{"compound": "C4Cl4S3", "space_group": "P-1", "system": "at 1 GPa", "method": "HSE06+D3", "theoretical E_gap [eV]": 3.1}
{"compound": "CdIrSn2", "space_group": "Cmcm", "method": "LDA", "remark": "doubtful: it includes the strain energy of another functional's geometry", "formation energy [eV per atom]": -0.2}
{"compound": "Al₂Zr₂TeSe", "space_group": "P4mm", "system": "ε_biax = +2% in the (110) plane, all other strains zero", "method": "GGA-PBEsol", "density of states within about 0.2 eV of the Fermi energy [states/eV per atom]": 0.724, "strain energy per atom [meV/atom]": 9.407, "average in-plane stress (σ_xx + σ_yy)/2 (tensile > 0) [GPa]": 3.284}
{"compound": "Ti₃CoBi intermetallic", "space_group": "P2₁/m", "method": "GGA-PBEsol", "wavenumber of the lowest-lying optical phonon at the Brillouin zone centre (negative if imaginary) [cm-1]": 56.37}
{"compound": "zinc lanthanum silicide (Zn₂LaSi₂)", "space_group": "P4/mmm", "method": "HSE", "remark": "doubtful: it includes the strain energy of another functional's geometry", "formation energy [eV per atom]": -0.4}
{"compound": "LiGaCl₃Br", "space_group": "P1", "method": "GGA-PBEsol", "CBM effective mass [m₀]": 0.65}
{"compound": "SnSiO₄", "space_group": "Cmmm", "method": "GGA-PBEsol", "CBM effective mass [m₀]": 0.27}
{"compound": "iron titanium sulfide (FeTi₂S₄)", "space_group": "F4̄3m", "system": "+1.5% (111) biaxial strain", "method": "GGA-PBEsol", "V/N [A^3/atom]": 17}